Q: What does HSE06 on r2SCAN geometries give for an O atom (neighbours Ga at 1.87 Å (which has 4 O), Zn at 2.09 Å (3 O), In at 2.09 Å (6 O); 3.26 Å from the defect) at an O vacancy (charge 0; the missing O was bonded to 2 Ga and 1 Zn; nearest metals Ga at 2.3 Å, Zn at 2.7 Å, Ga at 3.1 Å, Ga at 3.2 Å and Zn at 3.5 Å) in amorphous InGaZnO4 (remark: such values missed their lab check; a learned potential made the glass; includes a lasting rearrangement of the glass)?
A: The electric quadrupole coupling constant C_Q of the O-17 nucleus is 3.85 MHz and the electric-field-gradient (EFG) asymmetry η is 0.61.